Simulation summary

r²SCAN predicts that tetragonal Fe4Al3 (I4/mmm) has a magnetic moment of 0.0 Bohr magnetons per atom. r²SCAN predicts that monoclinic Ca2Fe2N3 (C2/m) has a magnetic moment of 0.0 Bohr magnetons per atom. r2SCAN+U predicts that alpha-Na2NpO4 has a magnetic moment of 0.0 Bohr magnetons per atom. r2SCAN+rVV10 predicts that triclinic Tl2ReBr6 (P-1) has a magnetic moment of 0.0 Bohr magnetons per atom. r2SCAN+U+rVV10 gives orthorhombic CuC2O4·3H2O (Pcca) a magnetic moment of 0.1 Bohr magnetons per atom. r2SCAN+rVV10 gives monoclinic GaCrSe3 (P21/m) a magnetic moment of 0.0 Bohr magnetons per atom. r2SCAN+U gives monoclinic Cu2VO3(AsO4) (Cm) a magnetic moment of 0.0 Bohr magnetons per atom. r²SCAN gives cubic Ti2CoRh (Fm-3m) a magnetic moment of 0.4 Bohr magnetons per atom. r²SCAN gives hexagonal RbCr3Se3 (P63/m) a magnetic moment of 0.0 Bohr magnetons per atom. r²SCAN predicts that monoclinic ordered Cs1.5Rb0.5TcO4 (C2/m) has a magnetic moment of 0.1 Bohr magnetons per atom. r²SCAN gives SrPuIrO6 (P-31c) a magnetic moment of 0.0 Bohr magnetons per atom. r2SCAN+rVV10 gives orthorhombic Y10SiSb5 (Pmc21) a magnetic moment of 0.1 Bohr magnetons per atom. r2SCAN+U predicts that ZnCoIrO6 (P-31c) has a magnetic moment of 0.0 Bohr magnetons per atom. r²SCAN gives tetragonal YMnCoB2 (I-4m2) a magnetic moment of 0.4 Bohr magnetons per atom. r²SCAN predicts that monoclinic Zr4FeCoAs2 (Pm) has a magnetic moment of 0.0 Bohr magnetons per atom. r²SCAN gives CsEuTe3O8 (P-1) a magnetic moment of 0.5 Bohr magnetons per atom. r²SCAN predicts that cubic CoGa4 (Im-3m) has a magnetic moment of 0.2 Bohr magnetons per atom. r²SCAN predicts that Zr5TiZn6 (Cmmm) has a magnetic moment of 0.0 Bohr magnetons per atom. r2SCAN+U gives triclinic RbPuSn2Br8 (P-1) a magnetic moment of 0.4 Bohr magnetons per atom. r2SCAN+U gives cubic LaCu3Ni4O12 (Im-3) a magnetic moment of 0.2 Bohr magnetons per atom. r²SCAN predicts that BaPuO4(OH)·H2O (P-1) has a magnetic moment of 0.0 Bohr magnetons per atom. r2SCAN+rVV10 predicts that orthorhombic Ba2InZrSe5 (Cmc21) has a magnetic moment of 0.0 Bohr magnetons per atom. r2SCAN+U predicts that KNpSnCl6 (P-31c) has a magnetic moment of 0.4 Bohr magnetons per atom. r2SCAN+U gives monoclinic LiFeWO4Cl (P21/m) a magnetic moment of 0.0 Bohr magnetons per atom.